DFT results

monoclinic LiYO2 in #14, (011) surface plane by r²SCAN => surface energy 0.93 J/m2
distorted infinite-layer CaFeO2, (101) surface plane by r2SCAN+U+rVV10 => surface energy 1.15 J/m2
YAl in Pm-3m, (210) surface by r²SCAN => surface energy 1.34 J/m2
NdPd2Ge (neodymium palladium germanide) in #62, (211) surface plane by r²SCAN => surface energy 1.19 J/m2
NiRhP in P4/nmm, (211) surface, no spin by r²SCAN => surface energy 1.79 J/m2
wurtzite-stannite Ag2HgSnSe4, (120) surface plane by PBEsol => surface energy 0.17 J/m2
ZnIn16Ge7Te32 in #82, (101) surface plane by r²SCAN => surface energy 0.18 J/m2
Cs12FeIr3F28 (cesium iron iridium fluoride) in #71, (11-1) surface plane by r²SCAN => surface energy 0.17 J/m2
intermetallic SrAuIn2 in #63, (010) surface plane by r²SCAN => surface energy 0.62 J/m2
Ca3Ag2Al7 in R-3m, (01-15) surface by r²SCAN => surface energy 1.06 J/m2
MgHgSn2As4 (magnesium mercury tin arsenide) in #82, (101) surface plane by r2SCAN+rVV10 (remark: may be polar) => surface energy 0.71 J/m2
SnTe in R3m, (12-32) surface by r²SCAN => surface energy 0.25 J/m2
Cd2TiO4 in Pbam, (010) surface by r²SCAN => surface energy 1.11 J/m2
intermetallic Hf2In in #140, (310) surface plane by r²SCAN => surface energy 1.63 J/m2
HfZn8Si7Sb16 in #82, (213) surface plane by r²SCAN (remark: may be polar) => surface energy 0.64 J/m2
intermetallic CePt2Au3 in #44, (010) surface plane by r²SCAN => surface energy 1.26 J/m2